Computed values

HSE06 run on barium metatantalate (space group P-31m, #162), (11-20) surface, slab thickness = 10.7 Å finished: ionization energy = 8.22 eV
r²SCAN run on Ag2PdF4 (space group P2_1/c, #14), (010) surface, slab thickness = 8.7 Å finished: ionization energy = 6.15 eV
LDA run on SrMg2I6 (space group C2/m, #12), nanosheet, number of layers: 1 finished: ionization energy = 6.53 eV
r²SCAN run on carborundum, nanosheet finished: ionization energy = 5.18 eV
PBEsol run on KCuTe (space group P-6m2, #187), (11-20) surface, slab thickness = 6.6 Å finished: ionization energy = 4.10 eV
HSE06 run on InGa3N4 (space group I-42m), (100) surface, 9.3 Å film finished: ionization energy = 4.74 eV
HSE06 run on Ag2SnTe3 (space group Cmc2_1, #36), (110) surface, slab thickness = 20.2 Å finished: ionization energy = 5.38 eV
PBEsol run on SrAl2Te4, slab cut parallel to the (100) plane, thickness: approx. 12 Å, indexing: ordered cell, substitution: Se for outermost Te finished: ionization energy = 5.44 eV
r2SCAN+SOC run on barium trisulfide (space group Aea2, #41), (100) surface, slab thickness = 6.8 Å finished: ionization energy = 4.66 eV
PBEsol run on indium(III) phosphate (space group I-4, #82), (100) surface, slab thickness = 7.8 Å finished: ionization energy = 8.26 eV
HSE06 run on Rb2NaRuF6 (space group Fm-3m), (110) surface, 6.0 Å film finished: ionization energy = 5.48 eV
r²SCAN run on Ga5P2AsSb2 (space group Imm2), (010) surface, 8.1 Å film finished: ionization energy = 4.85 eV
WC run on elemental silicon (space group P2_1/m, #11), (100) surface, 14.2 Å slab, dangling bonds saturated with H finished: ionization energy = 4.92 eV
r2SCAN-L run on SnZnSe2 (space group P63mc), sheet, 1 layer (remark: doubtful) finished: ionization energy = 6.25 eV
HSEsol run on Bi2Se3 (space group P21/m), (100) surface, 14.4 Å film finished: ionization energy = 6.08 eV
PBEsol+D3 run on InAlSb2 (space group P-4m2), (100) surface, 15.7 Å film finished: ionization energy = 4.50 eV
r2SCAN+rVV10 run on manganese(II) carbonate (space group P2/c, #13), (001) surface, slab thickness = 11.6 Å (remark: not the ground state) finished: ionization energy = 5.60 eV
HSE06 run on K2PbSnAs2 (space group P3m1, #156), (11-20) surface, slab thickness = 4.2 Å finished: ionization energy = 3.76 eV
BEEF-vdW run on YBiO2I2 (space group P4mm), sheet, 2 layers (remark: doubtful) finished: ionization energy = 6.50 eV
r²SCAN run on MgCd3Zn2S6 (space group P31m, #157), (10-10) surface, slab thickness = 12.0 Å finished: ionization energy = 6.43 eV
r²SCAN run on LaTaN2O (space group P21/m), (010) surface, 5.8 Å film finished: ionization energy = 4.32 eV
HSE06 run on caesium ozonide (space group P2_1/c, #14), (100) surface, slab thickness = 11.6 Å finished: ionization energy = 4.23 eV
r²SCAN run on mercuric sulfide (space group P4_2/mnm, #136), (100) surface, slab thickness = 14.3 Å finished: ionization energy = 5.73 eV; vs measured: HgS (phase not stated): ionisation energy 5.9 eV (photoelectric threshold)
r²SCAN run on CsRbCaCl4 (space group I4mm, #107), (100) surface, slab thickness = 10.6 Å finished: ionization energy = 6.44 eV